Calculated properties

Task: estimate the r2SCAN+rVV10 result for TlMgPuBr₆ (thallium magnesium plutonium bromide) (P-31c).
Answer: nearest neighbours (Mg–Br) 2.68 Å, nearest neighbours (Pu–Br) 2.88 Å and nearest neighbours (Tl–Br) 3.26 Å

Q: What does r2SCAN meta-GGA give for RbRhSeS (R3m)?
A: The nearest neighbours (Rh–S) is 2.46 Å, the nearest neighbours (Rh–Se) is 2.51 Å and the nearest neighbours (Rb–S) is 3.19 Å.

Task: estimate the r2SCAN+U result for RbMn3AlO8 (Cm).
Answer: nearest neighbours (Mn–O) 1.83 Å, nearest neighbours (Al–O) 1.87 Å and nearest neighbours (Rb–O) 2.88 Å

Task: estimate the r2SCAN meta-GGA result for YPt₂Ge₃ (yttrium platinum germanide) (C2/m).
Answer: nearest neighbours (Ge–Ge) 2.39 Å, nearest neighbours (Pt–Ge) 2.49 Å and nearest neighbours (Y–Ge) 2.95 Å

Q: What does r2SCAN meta-GGA give for Na₄BaHg₃F₁₂ (sodium barium mercury fluoride) (Im-3)?
A: The nearest neighbours (Hg–F) is 2.21 Å, the nearest neighbours (Na–F) is 2.22 Å and the nearest neighbours (Ba–F) is 2.87 Å.

Q: What does r2SCAN meta-GGA give for SrPdPtAl5 (Imm2)?
A: The nearest neighbours (Pd–Al) is 2.38 Å, the nearest neighbours (Pt–Al) is 2.40 Å and the nearest neighbours (Sr–Pt) is 3.34 Å.

Q: What does r2SCAN meta-GGA give for the La-Rh-Au compound La₆RhAu₃ (P2₁/c)?
A: The nearest neighbours (La–Rh) is 2.78 Å and the nearest neighbours (La–Au) is 3.00 Å.

Task: estimate the r2SCAN meta-GGA result for HgVF₆ (mercury vanadium fluoride) (R-3).
Answer: nearest neighbours (V–F) 1.85 Å and nearest neighbours (Hg–F) 2.31 Å

Q: What does r2SCAN+rVV10 give for K₄Re₂OCl₁₀ (I4/mmm)?
A: The nearest neighbours (Re–O) is 1.88 Å, the nearest neighbours (Re–Cl) is 2.38 Å and the nearest neighbours (K–Cl) is 3.15 Å.

Task: estimate the r2SCAN meta-GGA result for KBeAsO₄ (I-4).
Answer: nearest neighbours (Be–O) 1.63 Å, nearest neighbours (As–O) 1.68 Å and nearest neighbours (K–O) 2.65 Å

Task: estimate the r2SCAN+rVV10 result for C₁₈H₂₆CuN₄O₈S₂ (P-1).
Answer: nearest neighbours (Cu–O) 2.01 Å

Q: What does r2SCAN meta-GGA give for the Zr-Zn compound Zr₃Zn₅ (Amm2)?
A: The nearest neighbours (Zn–Zn) is 2.54 Å and the nearest neighbours (Zr–Zn) is 2.76 Å.

Q: What does r2SCAN+rVV10 give for K₂NbI₄Br₂ (C2/m)?
A: The nearest neighbours (Nb–Br) is 2.54 Å, the nearest neighbours (Nb–I) is 2.81 Å and the nearest neighbours (K–Br) is 3.48 Å.

Task: estimate the r2SCAN meta-GGA result for the Ba-Au-Ga compound BaAu₆Ga (R-3m).
Answer: nearest neighbours (Au–Ga) 2.54 Å and nearest neighbours (Ba–Au) 3.41 Å

Task: estimate the r2SCAN+U result for RbNpCl₆ (rubidium neptunium chloride) (P-31c).
Answer: nearest neighbours (Np–Cl) 2.53 Å and nearest neighbours (Rb–Cl) 3.37 Å

Task: estimate the r2SCAN+rVV10 result for C₃₄H₃₀N₄O₂ (P-1).
Answer: nearest neighbours (H–O) 1.02 Å, nearest neighbours (C–H) 1.08 Å, nearest neighbours (C–N) 1.32 Å, nearest neighbours (C–O) 1.35 Å and nearest neighbours (C–C) 1.39 Å